First-principles data

Formula	Symmetry	System	Method	Remark	Result	measured
La$_{3}$SeS$_{2}$	P$\bar{3}$m1	-	r2SCAN	-	density of states within about 0.4 eV of the Fermi energy 0.559 states/eV per atom	-
mercury selenide (HgSe)	Pnma	freestanding sheet, layer count 3	HLE16	-	ionization potential (IP) 6.78 eV	HgSe (F-43m): ionisation energy 5.8 eV (photoelectric threshold)
Ni$_{2}$GaGeO$_{6}$	R3	In on the Ga site (In$_{Ga}$), substitution level 1/4	PBEsol	-	density of states within about 0.4 eV of the Fermi energy 0.258 states/eV per atom; spin polarization ratio near the Fermi energy 65.80 %; net μ$_{spin}$ per cell 12 Bohr magnetons; maximum local spin moment 1.268 Bohr magnetons	-
MnFe$_{6}$Al$_{5}$(010)	Cmmm	6.0 Å thick layer	r2SCAN	doubtful	work function φ 4.62 eV	-
FePt$_{2}$Ni	P4mm	-	optPBE-vdW	-	density of states within about 0.4 eV of the Fermi energy 1.224 states/eV per atom; spin polarization ratio near the Fermi energy -30.34 %; maximum local spin moment 2.858 Bohr magnetons	-
ordered In$_{0.8}$Ga$_{0.2}$Te(010)	Immm	6.1 Å thick layer	PBEsol	-	surface energy 0.17 J/m2	-
SrPbSn$_{2}$O$_{6}$	I$\bar{4}$2m	-	HLE17	-	m$_{e}$* 0.40 m0	-
KRuO$_{3}$	R$\bar{3}$m	-	PET-OMat-S (machine-learned potential)	-	G$_{VRH}$ 27.47 GPa; Hill Young's modulus E$_{H}$ 71.72 GPa; elastic constant C$_{11}$ 170.9 GPa; elastic constant C$_{12}$ 91.48 GPa; elastic constant C$_{13}$ 19.31 GPa; elastic constant C$_{33}$ 60.12 GPa	-
Ta3Nb2TiC6	P1	-	PBEsol	doubtful: it relaxed to a cell whose proportions differ from the given one's by over 8%	density of states within about 0.4 eV of the Fermi energy 0.327 states/eV per atom	-
YScAuAg	F$\bar{4}$3m	neutral O at an interstitial site (O$_{i}$), 32-atom simulation cell	optPBE-vdW	-	density of states within about 0.4 eV of the Fermi energy 0.776 states/eV per atom	-
Cd$_{2}$OTe(110)	I$\bar{4}$2d	8.2 Å thick layer	TM	-	EA 4.50 eV	-
GdCuOSe	P4/nmm	As on the Se site (As$_{Se}$), substitution level 1/8	PBEsol	-	computed widest DOS gap near the Fermi level E$_{F}$ 0.871 eV; computed E$_{gap}$ (HOMO-LUMO) 0.000 eV	-
WRh$_{7}$	Fm$\bar{3}$m	neutral Rh-on-W antisite (Rh$_{W}$), 32-atom supercell, Rh-rich conditions	PBEsol	-	energy of formation 0.00 eV	-
cesium tribromide (CsBr$_{3}$)	R$\bar{3}$m	(11$\bar{2}$0) surface plane, 6.4 Å thick layer	r2SCAN+D3(BJ)-ATM+SOC	doubtful: it includes the strain energy of another functional's geometry	surface energy 0.12 J/m2	-
NiTeS	-	neutral S vacancy in a sheet, 36-atom cell	r2SCAN+rVV10	doubtful	work function φ 4.50 eV	-
LaPd$_{5}$Ag$_{2}$	I4/mmm	-	r2SCAN	-	average volume per atom 17.3 Å³ per atom	-